Simulation summary

- NNa2O2P in Cmc21: r2SCAN distance to the next valence band 0.39 eV
- Na2PdSSe in Cmc21: r2SCAN distance to the next valence band 0.03 eV
- Cl6LiNb in R-3: r²SCAN+rVV10 distance to the next valence band 0.00 eV
- Rb2YF5 in Pnma: r2SCAN distance to the next valence band 0.00 eV
- Cl7RbSn2Tl2 in Imm2: r²SCAN+rVV10 distance to the next valence band 0.30 eV
- AsPSiZn in Cc: r2SCAN distance to the next valence band 0.09 eV
- K2PdSTe in Imm2: r²SCAN+rVV10 distance to the next valence band 0.02 eV
- Cu3NaO2 in Ibam: r2SCAN distance to the next valence band 0.00 eV
- Br2Ge2O in C2/m: r²SCAN+rVV10 distance to the next valence band 0.36 eV
- C9H8N2S in P43: r²SCAN+rVV10 distance to the next valence band 0.00 eV
- CsF7Rb2Si in P4/mbm: r2SCAN distance to the next valence band 0.00 eV
- CdI6Tl4 in P4/mnc: r²SCAN+rVV10 distance to the next valence band 0.31 eV
- aluminate sodalite Al6O12SeSr4: r2SCAN distance to the next valence band 0.00 eV
- C12H11ClN4O in P-1: r²SCAN+rVV10 distance to the next valence band 0.12 eV
- ordered K0.5Li0.5MgBr3 in C2/c: r²SCAN+rVV10 distance to the next valence band 0.00 eV
- BaYTe2F in P4/mmm: r²SCAN+rVV10 distance to the next valence band 0.44 eV
- I7PoTa3 in P3m1: r²SCAN+rVV10 distance to the next valence band 0.00 eV
- C13H16I2N4O in P-1: r²SCAN+rVV10 distance to the next valence band 0.02 eV
- C32H30N2O8 in P1: r²SCAN+rVV10 distance to the next valence band 0.29 eV
- C10H10F2S2 in P-1: r²SCAN+rVV10 distance to the next valence band 0.11 eV
- FSbSrZn in P4/nmm: r2SCAN distance to the next valence band 0.00 eV
- MgIn2F4 in I4/mmm: r2SCAN distance to the next valence band 0.15 eV
- C8H9BF5NS in P-1: r²SCAN+rVV10 distance to the next valence band 0.08 eV
- CsPSe4Sr in P21/m: r²SCAN+rVV10 distance to the next valence band 0.12 eV